Simulation summary

## reaction [Bi(CH$_{3}$N$_{5}$)(OH)(H$_{2}$O)$_{4}$]²⁺ ⇌ [Bi(CH$_{3}$N$_{5}$)(OH)$_{2}$(H$_{2}$O)$_{3}$]⁺ + H⁺ in aqueous solution, ligand, in any protonation state: 5-aminotetrazolate
r2SCAN-D4/SMD//B3LYP-D4 with 12 explicit outer waters results
remark: the same calculation in ωB97M-V/SMD missed its lab check; the method's mean absolute error on like measurements is 2.6 log units
pKa (25 °C): -0.8

## reaction [Ce(C$_{2}$O$_{4}$)(H$_{2}$O)$_{6}$]²⁺ ⇌ [Ce(C$_{2}$O$_{4}$)(OH)(H$_{2}$O)$_{5}$]⁺ + H⁺ in aqueous solution, ligand, in any protonation state: oxalate
ωB97M-V/SMD//B3LYP-D4 with no outer waters and a literature proton hydration energy results
remark: this method missed its lab check; the method's mean absolute error on like measurements is 4.1 log units
pKa (25 °C): -4.0
Δ$_{r}$G⦵(25 °C): -23.0 kJ/mol

## [Fe(CH$_{3}$N$_{5}$)$_{2}$(OH)$_{2}$(H$_{2}$O)$_{2}$]⁺(aq) = [Fe(CH$_{2}$N$_{5}$)(CH$_{3}$N$_{5}$)(OH)$_{2}$(H$_{2}$O)$_{2}$](aq) + H⁺(aq), ligand, in any protonation state: 5-aminotetrazolate
ωB97M-V/C-PCM//B3LYP-D4 with no outer waters and a literature proton hydration energy results
remark: the same calculation in ωB97M-V/SMD missed its lab check
pKa (25 °C): 2.8

## conversion of [Ca(C$_{6}$H$_{5}$O$_{7}$)(H$_{2}$O)$_{5}$]⁻ into [Ca(C$_{6}$H$_{5}$O$_{7}$)(OH)(H$_{2}$O)$_{3}$]²⁻ + H$_{2}$O + H⁺ in aqueous solution, ligand, in any protonation state: citrate
ωB97M-V/SMD//B3LYP-D4 with no outer waters and a literature proton hydration energy results
remark: this method missed its lab check; the method's mean absolute error on like measurements is 4.1 log units
pKa (25 °C): 15.9
Δ$_{r}$G⦵(25 °C): 91.0 kJ/mol